Calculated properties

hydroxylated α-Al2O3(0001), with 15.3 bridging OH per nm², C atom (in C3H7AlO; bonded to H, O and 2 C) of the adsorbed product of the step O-H* + O-AlMe(OiPr)* → (O)2Al(OiPr)* + CH4 (earlier: AlMe2(OiPr) monomer binds at O-H and loses Me as CH4), coverage 0.73 per nm² / r2SCAN+rVV10 (remark: the product may have lower forms) / shortest C-C bond distance: 1.52 Å / max. C-C bond distance: 1.53 Å
bare (10-10) face of AlN, C atom (bonded to 3 C) of adsorbed Pt(MeCp)Me3 (with a ligand detached from its metal), 1.08 nm⁻² coverage / r2SCAN+rVV10 (remark: partly dissociated, with a bond stretched by over 18%) / shortest C-C bond distance: 1.41 Å / max. C-C bond distance: 1.49 Å / height above the topmost non-hydrogen atom of the adsorbate-free surface: 2.9 Å